First-principles data

TiPtSe4 in P2/m by DFT (PBE) (remark: doubtful) => density of electronic states g(E) within roughly 0.2 eV on either side of the Fermi level 0.277 states/eV per atom
CsGeI2Br in Pmmm, -1% uniaxial strain along [100] by DFT (PBEsol) => orientationally averaged effective hole mass (harmonic average) 0.298 mₑ, strain-induced change in total energy 0.339 meV/atom, σ_uniaxial (tensile > 0) -0.277 GPa
ZnGeI4, sheet by PW91 => calculated VBM–CBM gap 1.60 eV
HfZrS₄ in P2/m by PBE+D3(BJ) => calculated minimum vertical band gap 0.901 eV